First-principles data

Si5C (I-4m2), neutral Si vacancy (site 2 of 3), 54-atom cell, Si-rich
functional: PET-OMat-S (machine-learned potential)
defect formation energy: 1.49 eV

Zr2TiSi3O12 (P2, no. 3)
functional: rigid-ion Morse (force field)
shear modulus (Hill average): 16.01 GPa
Young's modulus (Hill average): 42.52 GPa
highest zone-centre vibration of the computed cell: 1032 cm⁻¹
energy of mixing from TiSiO4 and ZrSiO4 in the P2 structure: -23.93 meV/atom
Poisson's ratio (Hill average): 0.327
longitudinal speed of sound in a polycrystal: 4.569 km/s

TiPtTe4 (C2/m, no. 12)
functional: PBE+D3(BJ)
mean distance from Pt to its 6 nearest neighbours: 2.723 Å
mean distance from Ti to its 6 nearest neighbours: 2.749 Å

ordered Zn0.5Hg0.5Te (P-4m2, no. 115)
functional: DFT-PBEsol
density: 6.939 g/cm³
mean distance to the nearest neighbour: 2.688 Å
mean distance from Hg to its 4 nearest neighbours: 2.808 Å
mean distance from Zn to its 4 nearest neighbours: 2.649 Å